Calculated properties

HSE06 ΔSCF on r2SCAN geometries gives a Zn atom (neighbours O at 1.92, 1.94, 1.98 and 2.05 Å; nearest metal Zn at 2.96 Å; 3.49 Å from the defect) at interstitial H (charge +1; as a hydroxyl; nearest metals Zn at 2.5 Å, In at 2.6 Å, Zn at 2.6 Å, Zn at 2.6 Å and In at 3.0 Å) in amorphous oxide of In and Zn in the atomic ratio 1:2 (remark: not checked against measurements; a learned potential made the glass; includes a lasting rearrangement of the glass; without the cell's charged background, about 0.2 eV higher per unit of positive charge) a Zn 2p XPS binding energy shift vs. the mean over Zn atoms in the defect-free film of -0.24 eV.

LAK ΔSCF on r2SCAN geometries predicts that a Zn atom (neighbours O at 1.98, 1.98 and 2.00 Å; H at 1.69 Å; nearest metal Zn at 2.92 Å; 1.69 Å from the defect) at an O vacancy holding two H (charge +2; as one H on metal and a hydroxyl; the missing O was bonded to 2 In and 2 Zn; nearest metals Zn at 1.9 Å, Zn at 1.9 Å, In at 2.6 Å, In at 2.9 Å and Zn at 3.3 Å) in amorphous oxide of In and Zn in the atomic ratio 1:5 (remark: not checked against measurements; a learned potential made the glass; without the cell's charged background, about 0.2 eV higher per unit of positive charge) has a Zn 2p XPS binding energy shift vs. the mean over Zn atoms in the defect-free film of 0.14 eV.

LAK ΔSCF on r2SCAN geometries gives a Zn atom (neighbours O at 1.93, 2.01 and 2.08 Å; H at 1.58 Å; nearest metal Zn at 3.07 Å; 1.58 Å from the defect) at two interstitial H from a split H2 (charge 0; as one H on metal and a hydroxyl; the metals nearest to either H are Zn at 1.6 Å, Ga at 2.5 Å, Zn at 2.5 Å, Ga at 3.2 Å and In at 3.7 Å) in InGaZnO4 in a low-density amorphous state at 4.75 g/cm³ (remark: not checked against measurements; a learned potential made the glass) a Zn 2p XPS binding energy shift vs. the mean over Zn atoms in the defect-free film of -0.49 eV.

HSE06 ΔSCF on r2SCAN geometries predicts that a Zn atom (neighbours O at 1.94, 1.96 and 2.10 Å; H at 1.57 Å; nearest metal Zn at 2.82 Å; 1.57 Å from the defect) at an O vacancy with one H 4.1 Å away (charge -1; as H on metal; the missing O was bonded to 1 In and 3 Zn; the metals nearest to the vacant site are In at 1.4 Å, Zn at 1.8 Å, Zn at 2.1 Å, Zn at 2.7 Å and Zn at 3.3 Å) in amorphous In-Zn oxide (In:Zn = 1:3) (remark: not checked against measurements; a learned potential made the glass; it may ionize in a larger cell; metals trap two of the electrons, and in HSE06 such forms are almost never as stable as charge +1; without the cell's charged background, about 0.2 eV higher per unit of positive charge) has a Zn 2p XPS binding energy shift vs. the mean over Zn atoms in the defect-free film of -0.09 eV.

r2SCAN ΔSCF gives a Zn atom (neighbours O at 1.91, 1.95, 1.97 and 2.12 Å; nearest metal Zn at 2.82 Å) in amorphous In-Ga-Zn oxide (In:Ga:Zn = 1:3:2) (defect-free, quenched sample 6) (remark: not checked against measurements; a learned potential made the glass) a Zn 2p XPS binding energy shift vs. the mean over Zn atoms in the defect-free film of 0.20 eV.

HSE06 ΔSCF on r2SCAN geometries gives a Zn atom (neighbours O at 1.91, 1.97, 2.04 and 2.06 Å; nearest metal Zn at 2.89 Å; 3.25 Å from the defect) at interstitial H (charge +1; as a hydroxyl; nearest metals Zn at 2.4 Å, In at 2.6 Å, In at 2.8 Å, In at 2.9 Å and In at 3.0 Å) in amorphous In-Zn oxide (In:Zn = 2:1) (remark: not checked against measurements; a learned potential made the glass; the structure isn't a minimum in HSE06; without the cell's charged background, about 0.2 eV higher per unit of positive charge) a Zn 2p XPS binding energy shift vs. the mean over Zn atoms in the defect-free film of 0.60 eV.

HSE06 ΔSCF on r2SCAN geometries gives a Zn atom (with a share of the trapped electrons; neighbours O at 2.02, 2.06 and 2.10 Å; nearest metal Ga at 2.71 Å; 1.48 Å from the defect) at an O vacancy (charge 0; the missing O was bonded to 2 In, 1 Ga and 1 Zn; nearest metals Zn at 1.5 Å, Ga at 1.7 Å, In at 2.2 Å, In at 2.7 Å and In at 3.2 Å) in In-Ga-Zn oxide (amorphous, 3:2:1 metal atomic ratio) (remark: not checked against measurements; a learned potential made the glass) a Zn 2p XPS binding energy shift vs. the mean over Zn atoms in the defect-free film of 0.34 eV.

HSE06 ΔSCF gives a Zn atom (bonded to 4 O at 1.91 to 2.17 Å; 2.3 Å from the defect's centre; 0.2 Å into the amorphous HfO2 from the interface) at interstitial H (charge +1; 1.0 Å into the amorphous InGaZnO4 from the interface) in a stack of a-HfO2 on a-InGaZnO4 (remark: atoms' shifts narrowly missed their lab check; one small model of the interface; the band offset between the layers probably has the wrong sign) a Zn 2p core-electron binding energy shift (ΔCEBE), zeroed at the interior average of the amorphous InGaZnO4 film without the defect of -0.31 eV.

PBEsol ΔSCF on r2SCAN geometries gives the Va_{Se}-Va_{Zn} complex in ZnSe (charge 0, atom: Zn with 3 Se at 2.37 to 2.39 Å, 3.0 Å from the defect) (remark: such values missed their lab check, which had only other elements) a ΔBE(Zn 2p) vs. defect-free bulk of 0.60 eV.

LAK ΔSCF on r2SCAN geometries predicts that a Zn atom (neighbours O at 1.88, 2.01 and 2.02 Å; H at 1.63 Å; nearest metal Zn at 2.72 Å; 1.63 Å from the defect) at an O vacancy with one H 3.4 Å away (charge -1; as H on metal; the missing O was bonded to 1 Ga and 2 Zn; the metals nearest to the vacant site are Zn at 1.6 Å, Zn at 1.7 Å, Zn at 2.1 Å, Zn at 2.2 Å and Zn at 3.3 Å) in amorphous In-Ga-Zn oxide (In:Ga:Zn = 1:1:4) (remark: not checked against measurements; a learned potential made the glass; it may ionize in a larger cell; metals trap two of the electrons, and in HSE06 such forms are almost never as stable as charge +1; includes a lasting rearrangement of the glass; without the cell's charged background, about 0.2 eV higher per unit of positive charge) has a Zn 2p XPS binding energy shift vs. the mean over Zn atoms in the defect-free film of 0.18 eV.

r2SCAN ΔSCF gives a Zn atom (neighbours O at 1.91, 1.93, 1.93 and 2.04 Å; nearest metal In at 2.76 Å) in amorphous oxide of In and Zn in the atomic ratio 5:1 (sample 4, generated by quenching, no defect introduced) (remark: not checked against measurements; a learned potential made the glass) a Zn 2p XPS binding energy shift vs. the mean over Zn atoms in the defect-free film of -0.01 eV.

r2SCAN ΔSCF gives a Zn atom (neighbours O at 1.90, 1.98 and 2.04 Å; H at 1.72 Å; nearest metal Ga at 2.91 Å; 1.72 Å from the defect) at interstitial H (charge -1; as H on metal; nearest metals Zn at 1.7 Å, Zn at 1.7 Å, Ga at 2.5 Å, Ga at 3.1 Å and Ga at 3.3 Å) in amorphous Ga-Zn oxide (Ga:Zn = 2:1) (remark: not checked against measurements; a learned potential made the glass; usually not the lowest form at this charge; includes a lasting rearrangement of the glass; without the cell's charged background, about 0.2 eV higher per unit of positive charge) a Zn 2p XPS binding energy shift vs. the mean over Zn atoms in the defect-free film of 0.13 eV.

HSE06 ΔSCF on r2SCAN geometries predicts that the Cl_{O}-Zn_{Al} complex in corundum (Al2O3) (charge 0, atom: Zn with 5 O at 1.86 to 2.41 Å and 1 Cl at 2.35 Å, part of the defect) (remark: such values missed their lab check, which had only other elements) has a ΔEB(Zn 2p) relative to Zn_Al (q = -1) of 0.86 eV.

HSE06 ΔSCF on r2SCAN geometries predicts that a Zn atom (neighbours O at 1.92, 1.94 and 2.03 Å; H at 1.77 Å; nearest metal Zn at 2.73 Å; 1.77 Å from the defect) at an O vacancy holding one H (charge +1; as H on metal; the missing O was bonded to 1 In and 3 Zn; nearest metals Zn at 2.0 Å, In at 2.2 Å, Zn at 2.3 Å, In at 3.0 Å and Zn at 3.1 Å) in amorphous In-Zn oxide (In:Zn = 1:1) (remark: not checked against measurements; a learned potential made the glass; includes a lasting rearrangement of the glass; without the cell's charged background, about 0.2 eV higher per unit of positive charge) has a Zn 2p XPS binding energy shift vs. the mean over Zn atoms in the defect-free film of 0.23 eV.

PBEsol ΔSCF on HSE06 geometries gives a Zn atom (bonded to 3 O at 1.94 to 2.01 Å and 1 N at 2.01 Å; bonded to the added N; 2.3 Å into the amorphous InGaZnO4 from the interface) at N on O's site with added H (charge +6; 0.2 Å into the amorphous InGaZnO4 from the interface) in a stack of a-SiO2-coated a-InGaZnO4 (model structure 2) (remark: atoms' shifts narrowly missed their lab check; one small model of the interface; includes a wider rearrangement of the stack; an unsure alignment; a final state kept from drawing electrons into an empty level) a Zn 2p core-electron binding energy shift (ΔCEBE), zeroed at the interior average of the amorphous InGaZnO4 film without the defect of 1.68 eV, an initial-state term of the Zn 2p XPS chemical shift, measured from the mean peak position within the amorphous InGaZnO4 layer of the model without the defect of 1.75 eV and a Zn 2p binding energy shift arising from final-state effects, relative to the average line inside the amorphous InGaZnO4 in the absence of the defect of -0.07 eV.

r2SCAN ΔSCF on HSE06 geometries predicts that a Zn atom (bonded to 5 O at 1.99 to 2.19 Å; 1.2 Å from the defect's centre; 0.9 Å into the amorphous InGa3Zn2O8 from the interface) at a Ga vacancy with added H (charge 0; 1.5 Å into the amorphous InGa3Zn2O8 from the interface) in a stack of a-Al2O3 on a-InGa3Zn2O8 (remark: atoms' shifts narrowly missed their lab check; one small model of the interface; includes a wider rearrangement of the stack; atoms move off their sites) has a Zn 2p core-electron binding energy shift (ΔCEBE), zeroed at the interior average of the amorphous InGa3Zn2O8 film without the defect of 0.29 eV.

HSE06 ΔSCF on r2SCAN geometries predicts that a Zn atom (neighbours O at 1.90, 2.07 and 2.08 Å; H at 1.57 Å; nearest metal In at 3.07 Å; 1.57 Å from the defect) at an O vacancy holding one H (charge -1; as H on metal; the missing O was bonded to 3 In and 1 Zn; nearest metals In at 2.0 Å, In at 2.0 Å, Zn at 2.3 Å, In at 2.7 Å and Zn at 3.2 Å) in In-Ga-Zn oxide (amorphous, 4:2:3 metal atomic ratio) (remark: not checked against measurements; a learned potential made the glass; it may ionize in a larger cell; metals trap two of the electrons, and in HSE06 such forms are almost never as stable as charge +1; without the cell's charged background, about 0.2 eV higher per unit of positive charge) has a Zn 2p XPS binding energy shift vs. the mean over Zn atoms in the defect-free film of -0.25 eV.

LAK ΔSCF on r2SCAN geometries gives a Zn atom (with a share of the trapped electrons; neighbours O at 1.94, 2.04 and 2.06 Å; nearest metal Zn at 2.44 Å; 4.71 Å from the defect) at interstitial H (charge -1; as a hydroxyl; nearest metals Zn at 2.6 Å, In at 2.6 Å, In at 2.9 Å, In at 2.9 Å and In at 3.0 Å) in amorphous In-Ga-Zn oxide (In:Ga:Zn = 2:1:2) (remark: not checked against measurements; a learned potential made the glass; it may ionize in a larger cell; metals trap two of the electrons, and in HSE06 such forms are almost never as stable as charge +1; without the cell's charged background, about 0.2 eV higher per unit of positive charge) a Zn 2p XPS binding energy shift vs. the mean over Zn atoms in the defect-free film of -0.64 eV.

LAK ΔSCF on r2SCAN geometries predicts that a Zn atom (neighbours O at 1.90, 1.94 and 1.99 Å; H at 1.81 Å; nearest metal Zn at 2.88 Å; 1.74 Å from the defect) at an O vacancy holding one H (charge +1; as H on metal; the missing O was bonded to 2 In and 2 Zn; nearest metals Zn at 1.7 Å, In at 2.0 Å, In at 2.6 Å, Zn at 2.8 Å and Zn at 3.0 Å) in amorphous In-Ga-Zn oxide (In:Ga:Zn = 5:1:6) (remark: not checked against measurements; a learned potential made the glass; without the cell's charged background, about 0.2 eV higher per unit of positive charge) has a Zn 2p XPS binding energy shift vs. the mean over Zn atoms in the defect-free film of 0.23 eV.

LAK ΔSCF on r2SCAN geometries predicts that a Zn atom (with a share of the trapped electrons; neighbours O at 1.98, 2.09 and 2.12 Å; nearest metal Zn at 2.55 Å; 1.58 Å from the defect) at an O vacancy (charge 0; the missing O was bonded to 1 In, 1 Ga and 2 Zn; nearest metals Zn at 1.6 Å, Zn at 1.7 Å, In at 2.2 Å, Ga at 2.4 Å and Zn at 2.8 Å) in In-Ga-Zn oxide (amorphous, 1:3:6 metal atomic ratio) (remark: not checked against measurements; a learned potential made the glass) has a Zn 2p XPS binding energy shift vs. the mean over Zn atoms in the defect-free film of -0.05 eV.

PBEsol ΔSCF on HSE06 geometries predicts that a Zn atom (bonded to 4 O at 1.95 to 2.12 Å; 2.0 Å from the defect's centre; 1.5 Å into the amorphous InGaZn4O7 from the interface) at an O vacancy (charge 0; 0.6 Å into the amorphous InGaZn4O7 from the interface) in a stack of amorphous HfO2 on amorphous InGaZn4O7 (remark: atoms' shifts narrowly missed their lab check; one small model of the interface) has an EB(Zn 2p, with defect) − EB(Zn 2p, same atom without defect) of -0.09 eV, a Zn 2p chemical shift due to initial-state effects, relative to the same atom in the defect-free system of 0.16 eV and a final-state (screening) contribution to the Zn 2p binding energy shift relative to the same atom in the defect-free structure of -0.25 eV.

HSE06 ΔSCF on r2SCAN geometries gives a Zn atom (with a share of the trapped electrons; neighbours O at 1.96 and 2.01 Å; nearest metal Zn at 2.45 Å; 1.54 Å from the defect) at an O vacancy with one H 3.9 Å away (charge -1; as H on metal; the missing O was bonded to 1 Ga and 3 Zn; the metals nearest to the vacant site are Zn at 1.5 Å, Zn at 1.6 Å, Zn at 1.8 Å, Zn at 2.0 Å and Zn at 3.3 Å) in amorphous Ga-Zn oxide (Ga:Zn = 1:2) (remark: not checked against measurements; a learned potential made the glass; metals trap two of the electrons, and in HSE06 such forms are almost never as stable as charge +1; without the cell's charged background, about 0.2 eV higher per unit of positive charge) a Zn 2p XPS binding energy shift vs. the mean over Zn atoms in the defect-free film of 0.46 eV.

PBEsol ΔSCF on HSE06 geometries gives a Zn atom (bonded to 3 O at 1.97 to 2.16 Å and 1 Zn at 2.81 Å; 1.8 Å from the defect's centre; 2.9 Å into the amorphous InGaZn4O7 from the interface) at an O vacancy (charge 0; 2.2 Å into the amorphous InGaZn4O7 from the interface) in a stack of a-Al2O3 on a-InGaZn4O7 (remark: atoms' shifts narrowly missed their lab check; one small model of the interface) an EB(Zn 2p, with defect) − EB(Zn 2p, same atom without defect) of 0.14 eV, a Zn 2p chemical shift due to initial-state effects, relative to the same atom in the defect-free system of 0.68 eV and a final-state (screening) contribution to the Zn 2p binding energy shift relative to the same atom in the defect-free structure of -0.54 eV.